With DFT-PBEsol, we obtain for KHTe (P1) a lattice constant a of 5.547 Å, a lattice constant b of 5.561 Å and a lattice constant c of 6.269 Å. With DFT-PBEsol, we obtain for a Mn-on-Ta substitution (Mn_Ta) in tetragonal Rh2V5Ta (P-4m2) (1/4 substitution) a lattice constant a of 4.751 Å, a lattice constant c of 4.800 Å, a mean distance from the doped site to its 14 nearest neighbours of 2.729 Å and a change in volume per atom of -1.691 %. With hybrid DFT (HSE06), we obtain for a Br-on-I substitution (BrI) in trigonal ThCs2I6 (P-3m1) (1/18 substitution) a lattice constant a of 8.602 Å, a lattice constant c of 7.164 Å, a mean distance from the doped site to its nearest neighbour of 2.803 Å and a change in volume per atom of -0.471 %. Calculations on an In-on-Ga substitution (InGa) in orthorhombic AlGaNiO4 (Imma) (1/4 substitution) with DFT (r2SCAN) (remark: not the ground state) yield a lattice constant a of 5.755 Å, a lattice constant b of 5.827 Å, a lattice constant c of 8.277 Å, a mean distance from the doped site to its 4 nearest neighbours of 2.027 Å and a change in volume per atom of 2.966 %. With DFT (r2SCAN), we obtain for a Hg-on-Al substitution (HgAl) in monoclinic Al2InScN4 (C2/m) (1/8 substitution) a lattice constant a of 10.30 Å, a lattice constant b of 3.117 Å, a lattice constant c of 5.319 Å, a mean distance from the doped site to its 6 nearest neighbours of 2.300 Å and a change in volume per atom of 3.809 %. With DFT (r2SCAN), we obtain for a vanadium-on-Mo substitution (6-fold site) in tetragonal Mo5Si3 (10% V-doped) a lattice constant a of 9.631 Å, a lattice constant c of 4.842 Å, a mean distance from the doped site to its 6 nearest neighbours of 2.498 Å and a change in volume per atom of -1.271 %. Calculations on orthorhombic PbZnCu2Te4 (Fmm2) with DFT-PBEsol yield a lattice constant a of 8.691 Å, a lattice constant b of 8.687 Å, a lattice constant c of 12.21 Å, a density of 6.555 g/cm³, a mean distance to the nearest neighbour of 2.609 Å and a mean distance from Zn to its 4 nearest neighbours of 2.632 Å. With DFT (r2SCAN), we obtain for orthorhombic Pd4ScLa2Si3 (C222) a lattice constant a of 6.055 Å, a lattice constant b of 6.106 Å and a lattice constant c of 10.44 Å. Calculations on Bi substituting for Pb (site 3 of 3) in Pb3Sn2S4Se (C2) (1 in 15) with DFT (r2SCAN) yield a lattice constant a of 7.302 Å, a lattice constant b of 20.98 Å, a lattice constant c of 4.265 Å, a mean distance from the doped site to its 6 nearest neighbours of 2.874 Å and a change in volume per atom of 0.922 %. Calculations on a Ge-on-As substitution (GeAs) (site 1 of 2) in monoclinic Ga2In2PAs3 (C2) (1/12 substitution) with DFT (r2SCAN) yield a lattice constant a of 13.01 Å, a lattice constant b of 5.833 Å, a lattice constant c of 5.833 Å, a mean distance from the doped site to its 4 nearest neighbours of 2.525 Å and a change in volume per atom of 0.114 %. With DFT (r2SCAN), we obtain for an I-on-Te substitution (ITe) in trigonal Cs6OTe2 (P-3) (1/6 substitution) a lattice constant a of 8.226 Å, a lattice constant c of 6.820 Å, a mean distance from the doped site to its 12 nearest neighbours of 4.209 Å and a change in volume per atom of 2.702 %. With DFT (r2SCAN), we obtain for monoclinic Al4Cu2Co (C2/m) a lattice constant a of 8.355 Å, a lattice constant b of 2.776 Å and a lattice constant c of 7.985 Å. With DFT (r2SCAN), we obtain for a Pb-on-Na substitution (PbNa) in cubic AlNaFr2Cl6 (Fm-3m) (1/4 substitution) a lattice constant a of 10.52 Å, a mean distance from the doped site to its 6 nearest neighbours of 2.944 Å and a change in volume per atom of 3.461 %. With DFT (r2SCAN), we obtain for a Hf-on-In substitution (HfIn) in monoclinic In2Si2O7 (C2/m) (1/6 substitution) a lattice constant a of 6.723 Å, a lattice constant b of 8.672 Å, a lattice constant c of 4.702 Å, a mean distance from the doped site to its 6 nearest neighbours of 2.091 Å and a change in volume per atom of 1.342 %. Calculations on a Pd-on-Ti substitution (PdTi) in β-TiAl2O5 (1/6 substitution) with hybrid DFT (HSE06) yield a lattice constant a of 3.609 Å, a lattice constant b of 9.344 Å, a lattice constant c of 9.637 Å, a mean distance from the doped site to its 6 nearest neighbours of 1.978 Å and a change in volume per atom of 0.532 %. Calculations on a Ge-on-Si substitution (GeSi) (next to 6 Hf, 2 Pd and 1 Si) in orthorhombic Pd4Hf3Si4 (Immm) (12.5% Ge-doped) with DFT (r2SCAN) yield a lattice constant a of 3.969 Å, a lattice constant b of 6.764 Å, a lattice constant c of 13.08 Å, a mean distance from the doped site to its 9 nearest neighbours of 2.753 Å and a change in volume per atom of 0.657 %.